First-principles data

Q: What does r2SCAN give for W13Mo3 (Amm2, no. 38)?
A: The σ_abs/V for a small spherical nanoparticle in water at λ = 400–700 nm is 10 μm²/μm³ and the σ_abs/V for a small spherical nanoparticle in water at λ = 700–1350 nm is 5.5 μm²/μm³.

Task: estimate the r2SCAN result for SrAu2ZnGa2 (P-3m1, no. 164).
Answer: σ_abs/V for a small spherical nanoparticle in water at λ = 400–700 nm 14 μm²/μm³ and σ_abs/V for a small spherical nanoparticle in water at λ = 700–1350 nm 3.2 μm²/μm³

Q: What does r2SCAN give for YTi2Pd8 (C2/m, no. 12)?
A: The σ_abs/V for a small spherical nanoparticle in water at λ = 400–700 nm is 11 μm²/μm³ and the σ_abs/V for a small spherical nanoparticle in water at λ = 700–1350 nm is 4.8 μm²/μm³.

Task: estimate the r2SCAN result for PdNb4S8 (P63/mmc, no. 194).
Answer: σ_abs/V for a small spherical nanoparticle in water at λ = 400–700 nm 8.6 μm²/μm³ and σ_abs/V for a small spherical nanoparticle in water at λ = 700–1350 nm 10 μm²/μm³

Task: estimate the r2SCAN result for V3B2 (P4/mbm).
Answer: σ_abs/V for a small spherical nanoparticle in water at λ = 400–700 nm 11 μm²/μm³ and σ_abs/V for a small spherical nanoparticle in water at λ = 700–1350 nm 4.4 μm²/μm³

Task: estimate the r2SCAN result for IrCuZn2 (Cmmm, no. 65).
Answer: σ_abs/V for a small spherical nanoparticle in water at λ = 400–700 nm 20 μm²/μm³ and σ_abs/V for a small spherical nanoparticle in water at λ = 700–1350 nm 5.7 μm²/μm³

Task: estimate the r2SCAN result for ErPt2Si2 (I4/mmm, no. 139).
Answer: σ_abs/V for a small spherical nanoparticle in water at λ = 400–700 nm 22 μm²/μm³ and σ_abs/V for a small spherical nanoparticle in water at λ = 700–1350 nm 5.8 μm²/μm³

Task: estimate the r2SCAN result for CoZnGe (P4/nmm).
Answer: σ_abs/V for a small spherical nanoparticle in water at λ = 400–700 nm 13 μm²/μm³ and σ_abs/V for a small spherical nanoparticle in water at λ = 700–1350 nm 6.8 μm²/μm³